tetragonal ordered InCl$_{0.75}$Br$_{0.25}$ [P4/mmm, no. 123] was studied in TPSS (remark: doubtful: it includes the strain energy of another functional's geometry), where its E$_{form}$ equals -0.7 eV atom⁻¹. Sc2InGa3N6 [Pm] was studied in PET-OMat-S (machine-learned potential), where its E$_{form}$ equals -0.6 eV atom⁻¹. Within DFT (PBEsol), trigonal ordered Mg$_{0.5}$Zn$_{0.5}$O [P3m1, no. 156] is found to have an E$_{form}$ of -2.1 eV atom⁻¹. Within vdW-DF-cx, W3Pt [Pm-3m] (remark: doubtful: it includes the strain energy of another functional's geometry) is found to have an E$_{form}$ of 0.0 eV atom⁻¹. tetragonal RuCo$_{2}$Ni [P4/mmm, no. 123] was studied in DFT (PBEsol), where its E$_{form}$ equals 0.1 eV atom⁻¹. CoZnO2 [Cm] was studied in BLYP, where its E$_{form}$ equals -1.2 eV atom⁻¹. Within DFT-LDA, monoclinic Pb$_{2}$Sn$_{2}$Se$_{3}$Te$_{3}$ [Cm, no. 8] is found to have an E$_{form}$ of -0.2 eV atom⁻¹. Within DFT (PBE), monoclinic In$_{2}$GaAs$_{3}$ [Cm, no. 8] (remark: doubtful: it includes the strain energy of another functional's geometry) is found to have an E$_{form}$ of -0.3 eV atom⁻¹. monoclinic Mg$_{10}$GaBi [C2, no. 5] was studied in SCAN (remark: doubtful: it includes the strain energy of another functional's geometry), where its E$_{form}$ equals -0.1 eV atom⁻¹. Within SevenNet-l3i5 (machine-learned potential), FePt3Si4 [R3] is found to have an E$_{form}$ of -0.5 eV atom⁻¹. Within PET-MAD-S 1.6 (machine-learned potential), tetragonal Pb$_{2}$ZnH$_{6}$ [I4/mmm, no. 139] is found to have an E$_{form}$ of 0.4 eV atom⁻¹. orthorhombic indium(III) arsenide [Cmcm, no. 63] was studied in MACE-MPA-0 (machine-learned potential) (remark: doubtful), where its E$_{form}$ equals -0.1 eV atom⁻¹. Experimentally, InAs (F-43m) has a formation enthalpy of -58.6 kJ/mol, or -0.304 eV/atom (298 K).